DFT results

The (11-20) facet of FeCo<sub>4</sub>Ni (P3m1) (7.4 Å film) was studied in GGA-PBEsol (remark: doubtful: two programs disagree under PBEsol), where its DOS within ~0.2 eV of E<sub>F</sub> equals 1.121 states/eV per atom.
Within HSE06, VMo<sub>3</sub>Ga<sub>2</sub>C<sub>2</sub> (P3m1) is found to have a DOS within ~0.2 eV of E<sub>F</sub> of 0.504 states/eV per atom.
Within r²SCAN, the (101) surface of Hf4IrAs (P4/mcc) (4.2 Å film) is found to have a DOS within ~0.2 eV of E<sub>F</sub> of 0.870 states/eV per atom.
Within SOGGA, Ti<sub>2</sub>Nb<sub>5</sub>Mo (I4/mmm) is found to have a DOS within ~0.2 eV of E<sub>F</sub> of 1.581 states/eV per atom.
The (11-20) facet of TiHf<sub>2</sub>NbC<sub>4</sub> (R3m) (4.8 Å film) was studied in r²SCAN, where its DOS within ~0.2 eV of E<sub>F</sub> equals 0.396 states/eV per atom.
Within HSE06, LaPtGa<sub>3</sub> (I4mm) is found to have a DOS within ~0.2 eV of E<sub>F</sub> of 0.365 states/eV per atom.
Within GGA-PBEsol, AgZnGa (I4mm) is found to have a DOS within ~0.2 eV of E<sub>F</sub> of 0.206 states/eV per atom and an average Fermi velocity of 13.08 10⁵ m/s.
Within BEEF-vdW, the (110) facet of TiVFeCo (F-43m) (4.1 Å film) is found to have a DOS within ~0.2 eV of E<sub>F</sub> of 1.215 states/eV per atom and a highest spin magnetic moment among all atomic sites of 0.000 μ_B.
Within r²SCAN, the (100) facet of U<sub>2</sub>Rh<sub>2</sub>In (P4/mbm) (3.8 Å film) is found to have a DOS within ~0.2 eV of E<sub>F</sub> of 1.045 states/eV per atom, a spin polarisation in the vicinity of the Fermi level of 50.86 % and a highest spin magnetic moment among all atomic sites of 2.398 μ_B.
Within r²SCAN, the (11-20) facet of Hf<sub>3</sub>ZrCN<sub>2</sub> (R3m) (8.0 Å film) is found to have a DOS within ~0.2 eV of E<sub>F</sub> of 0.481 states/eV per atom.
The (100) facet of SrPtGa<sub>3</sub> (I4mm) (6.5 Å film) was studied in r2SCAN+SOC (remark: doubtful), where its DOS within ~0.2 eV of E<sub>F</sub> equals 0.444 states/eV per atom.
The (110) facet of ScTiCu<sub>4</sub>Al<sub>2</sub> (I4<sub>1</sub>/amd) (8.6 Å film) was studied in r²SCAN, where its DOS within ~0.2 eV of E<sub>F</sub> equals 0.527 states/eV per atom.